Computed values

HSE06 predicts that a neutral Ga-site vacancy (V_Ga) (site 1 of 3) in intermetallic Y2Ir3PdGa4 in P-4m2, tetragonal (relative to the pure elements, supercell of 30 atoms) (remark: doubtful: it includes the strain energy of another functional's geometry) has an E_form of 1.5 eV.

MACE-MPA-0 (machine-learned potential) predicts that a neutral As-on-Si antisite (As_Si) in As2 Si2 Ta1 V1 in P4mm, tetragonal (relative to the pure elements, supercell of 24 atoms) has an E_form of 0.6 eV.

SOGGA gives As1 S1 Sb1 Sn2 Te4 in C2/m, monoclinic (remark: doubtful: it includes the strain energy of another functional's geometry) a formation energy from the elements of -0.2 eV/atom.

PBEsol predicts that the (11-20) intermetallic MnCu3Al6 surface in P3m1, trigonal (6.1-Å-thick slab) has a surface energy per unit area of 1.5 J/m².

PBEsol gives the neutral Li interstitial (Li_i) in Mg3VO4 (magnesium vanadium oxide) in P2/c, monoclinic (32 atoms per supercell) (remark: doubtful) a theoretical max. energy gap near E_F of 0.823 eV.

PBEsol+U gives Cr substituting for Mg in NiAs-type MgTe in P63/mmc (1 in 24) a total spin moment m_s of the cell of 4.002 μB and a maximum atom-resolved spin moment of 4.031 μB.

HSEsol gives the (110) intermetallic ZrAu2Al surface in Fm-3m, cubic (9.3-Å-thick slab) a theoretical band-gap energy of 0.0 eV.

r2SCAN predicts that intermetallic Hf4Co2CuRh in P4/mmm, tetragonal has a mean atomic volume of 16 Å3/atom.

r2SCAN gives a (10-10) thin film of Al1 O3 Si1 (approximately 8 Å thick, indexed in the unit cell of the ordered structure) a CBM depth below vacuum of 1.8 eV.

r²SCAN+D3(BJ) predicts that a neutral Sn-site vacancy (V_Sn) (next to 3 S and 3 Se) in S1 Se3 Sn1 Ti1 in P3m1, trigonal (relative to the pure elements, supercell of 36 atoms) has an E_form of 2.3 eV.

PBEsol predicts that the (010) surface of RbC (rubidium carbide) in Pnma, orthorhombic (11.7-Å-thick slab) has a VBM depth below vacuum of 3.1 eV.

PBEsol predicts that Ga substituting for Al (next to 3 Ag, 5 Al and 5 Cu) in AgCu2Al5 in Cm (1 in 15) has a substitution energy of 0.2 eV.

HISS gives B19 MoRh an electronic DOS in a window of about ±0.2 eV centered on the Fermi energy of 0.639 states/eV per atom and a mean carrier speed at the Fermi energy of 6.424 10⁵ m/s.

r²SCAN+D3(BJ) predicts that the (100) surface of Na2LiPSe4 in I-4 (3.6 Å film) has a CBM depth below vacuum of 3.2 eV.

HSE06 predicts that the (001) surface of PdAu2Cu2Zn2 in C2/m (12.5 Å film) has a theoretical band-gap energy of 0.0 eV.

r2SCAN predicts that the (100) Cd3 Se2 Te3 Zn2 surface in Imm2, orthorhombic (6.5-Å-thick slab) has a CBM depth below vacuum of 3.8 eV.

PBEsol gives Cu on the Fe site (Cu_Fe) (14-fold site) in intermetallic TiTa2Fe3 in P4/mmm, tetragonal (substitution level 1/12) a substitution energy of 0.9 eV.

LDA predicts that the (001) surface of C54 TiGe2 in Fddd (6.5 Å film) has an electronic DOS in a window of about ±0.2 eV centered on the Fermi energy of 1.060 states/eV per atom.

r2SCAN predicts that a neutral Pd vacancy (14-fold site) in Zr3Pd2Zn in P4mm (24-atom cell) has an average nearest-neighbor outward relaxation at the defect site of -0.015 angstrom and a largest host-atom relaxation distance of 0.050 angstrom.

r2SCAN gives a neutral O-site vacancy (v_O) (next to 1 Hf and 2 V) in V4HfTiO10 (vanadium hafnium titanium oxide) in Amm2, orthorhombic (48 atoms per supercell) (remark: doubtful: two programs disagree under PBEsol) a total spin moment m_s of the cell of 24 μB.

r²SCAN+D3(BJ)-ATM predicts that the (0001) surface of Fr2ThI6 in P-3m1 (13.7 Å film) has a VBM depth below vacuum of 6.1 eV.

PBEsol predicts that Ag1 O2 P1 S2 Zn1 in C2, monoclinic has a mean atomic volume of 17 Å3/atom.

r²SCAN+rVV10 gives Se on the S site (Se_S) in Cu3 Nb1 S2 Te2 in Cmm2, orthorhombic (substitution level 1/8) a substitution energy of 0.3 eV.

r2SCAN gives As on the S site (As_S) (site 4 of 6) in ordered SnS1.5Se0.5 in P3m1, trigonal (substitution level 1/18) a total spin moment m_s of the cell of 1 μB and a maximum atom-resolved spin moment of 0.296 μB.